First-principles data

Compound	Symmetry	Case	Method	Remark	Result
wurtzite GaN	P63mc	interstitial W, net spin 1 μB at charge +3 and 2 μB at charge +2, in a metastable form at charge +2	HISS	such values missed their lab check	structural relaxation energy of the q = +3 state from the atomic positions of the q = +2 state 0.85 eV; HR factor, q = +3, starting at the q = +2 geometry 41; effective harmonic phonon energy of the q = +3 potential energy curve in the +3/+2 configuration coordinate diagram 18 meV; structural relaxation energy of the q = +2 state from the atomic positions of the q = +3 state 0.71 eV; HR factor, q = +2, starting at the q = +3 geometry 36; effective harmonic phonon energy of the q = +2 potential energy curve in the +3/+2 configuration coordinate diagram 16 meV
β-trisilicon tetranitride	P6₃/m, No. 176	point defect Pt_Si, total magnetic moment 1 μB for q = -3 and 0 μB for q = -4	HSE	an unsure charge correction; such values missed their lab check	structural relaxation energy of the q = -3 state from the atomic positions of the q = -4 state 1.15 eV; HR factor, q = -3, starting at the q = -4 geometry 43; effective harmonic phonon energy of the q = -3 potential energy curve in the -3/-4 configuration coordinate diagram 23 meV; structural relaxation energy of the q = -4 state from the atomic positions of the q = -3 state 1.11 eV; HR factor, q = -4, starting at the q = -3 geometry 41; effective harmonic phonon energy of the q = -4 potential energy curve in the -3/-4 configuration coordinate diagram 23 meV